Calculated properties

| formula | space group | case | functional | remark | result | experiment |
|---|---|---|---|---|---|---|
| tetragonal ZrHf$_5$Sc$_2$N$_8$ | I4/mmm | -3% (110) biaxial strain | GGA-PBEsol | - | mean density of states in a window of roughly ±0.4 eV centred on E$_F$ 0.267 states/eV per atom; strain energy 47.85 meV atom⁻¹; mean biaxial stress (tension positive) -24.09 GPa | - |
| tetragonal Cd$_2$GaFe$_3$ | P4/mmm | - | LDA | doubtful: it relaxed to a cell whose proportions differ from the given one's by over 8% | volume per atom 13 Å^3/atom | - |
| tetragonal Pb$_4$HgS$_3$Se$_2$ | I4/mmm | - | HSE | - | formation energy -0.5 eV per atom | - |
| AuZnI3 | C2/m | on the lattice of InZnI3 | evGW0@r2SCAN | doubtful: a control may not isolate what it is meant to, or may not be quite as described | threshold energy for strong absorption (10 per micrometer) 4.271 eV; reflectance (589 nm) 12.38 %; real part of the complex refractive index at 589 nm 2.085; Im(ñ) at 589 nm 0.000; real part of the complex refractive index at 193 nm 2.634; Im(ñ) at 193 nm 1.097 | - |
| rhombohedral CoBaC$_2$O$_6$ | R$\bar{3}$m | ferromagnetic | r2SCAN+rVV10 | doubtful: it includes the strain energy of another functional's geometry | formation energy -1.9 eV per atom | - |
| rhombohedral TaNi$_2$LaO$_6$ | R3 | - | GGA-PBEsol | without LO-TO splitting | highest Γ-point phonon frequency 689 cm-1 | - |
| Ca3PbSe4 | P4/mmm | - | vdW-DF-cx | without LO-TO splitting | highest Γ-point phonon frequency 205 cm-1 | - |
| monoclinic NbZr$_5$C$_5$ | C2/m | +1.5% [001] uniaxial strain | optB88-vdW | - | computed band gap E$_g$ 0.0 eV | - |
| tetragonal Zn$_4$Co$_3$Fe | P4/mmm | +3% (001) biaxial strain, out-of-plane dimension fixed | r²SCAN | - | computed band gap E$_g$ 0.0 eV | - |
| tetragonal InCoTiTa | P4mm | - | LDA | doubtful | formation energy -0.2 eV per atom | - |
| monoclinic AlIn$_4$PAs$_4$ | Cm | - | r²SCAN | - | d$_{min}$(P–first shell) 2.447 Å; d$_{max}$ from P to its first coordination shell 2.578 Å | - |
| tetragonal Al$_2$InVBa$_2$S$_8$ | P$\bar{4}$2m | - | MS0 | doubtful: it includes the strain energy of another functional's geometry | formation energy -1.5 eV per atom | - |
| monoclinic Zn$_{13}$Rh | C2/m | - | HSEsol | - | mean density of states in a window of roughly ±0.4 eV centred on E$_F$ 0.160 states/eV per atom | - |
| trigonal GdBaO$_6$I | P312 | - | SevenNet-0 (machine-learned potential) | - | formation energy -2.0 eV per atom | - |
| monoclinic GaCuBeTe$_3$ | Cc | - | GGA-PBEsol | - | average electron effective mass 0.24 m₀ | - |
| monoclinic BiSeI | P2$_1$/m | - | r2SCAN+D3(BJ) | - | a 6.804 Å; lattice constant b 4.226 Å; c lattice constant 7.527 Å; ρ$_{calc}$ 6.372 g cm⁻³; average nearest-neighbour interatomic distance 2.953 Å; lattice parameter β (conventional cell) 92.46 ° | BiSeI (Pnma): density = 7.16 g/cm³ (298 K, X-ray) |
| tetragonal Zn$_2$Pd$_5$Cd | P4$_2$/mmc | - | PBEsol+DMFT | - | maximum dynamically screened moment of a d shell in the paramagnetic state 0.015 μB; largest instantaneous d-shell magnetic moment 0.542 μB; effective mass enhancement 1.005 | - |
| In3GaN2As2 | Pmm2 | - | LDA | doubtful: it includes the strain energy of another functional's geometry | formation energy 0.0 eV per atom | - |
| PdAgCuO4 | Imma | +1% biaxial strain in the (001) plane, other dimensions held | GGA-PBEsol | - | mean density of states in a window of roughly ±0.4 eV centred on E$_F$ 0.494 states/eV per atom; strain energy 1.753 meV atom⁻¹; mean biaxial stress (tension positive) 2.803 GPa | - |
| rhombohedral Cr$_3$V$_3$Ge$_2$ | R32 | +1.6% (0001) biaxial strain | r²SCAN | - | perpendicular strain ε$_⊥$ along the (0001) normal -1.239 % | - |
| monoclinic SnSTe | P2/m | - | PET-OMAD-S (machine-learned potential) | doubtful: it includes the strain energy of another functional's geometry | formation energy -0.2 eV per atom | - |
| tetragonal Cd$_2$GeSe$_4$ | I$\bar{4}$ | - | HSE | - | computed E$_g$^dir 1.926 eV | - |
| cubic W$_2$Ta | Fd$\bar{3}$m | - | r²SCAN | - | polycrystalline Poisson's ratio ν (Hill average) 0.343; polycrystalline longitudinal elastic wave velocity v$_l$ 4.770 km s⁻¹; transverse wave speed c$_T$ in a polycrystalline solid 2.330 km s⁻¹; Debye temperature Θ$_D$ from the average sound velocity 301.1 K | - |
| hexagonal GaPd$_2$La | P6$_3$/mmc | - | PBEsol+DMFT | - | maximum dynamically screened moment of a d shell in the paramagnetic state 0.012 μB; largest instantaneous d-shell magnetic moment 0.738 μB; effective mass enhancement 1.009 | - |